Calculated properties

interstitial Pt in organosilicate glass (SiCOH) with CH₂ making up a quarter of the inter-silicon bridges, charge: 0, configurational average over supercells; r2SCAN meta-GGA (remark: the glass is a bond-switching model); Bader atomic charge of Pt at the TS of the hop -0.15 e; total magnetisation at the diffusion saddle point 0.0 μ_B; Pt nearest-neighbor distance at the top of the migration barrier 1.92 angstrom; host strain energy at the saddle point of the hop 1.25 eV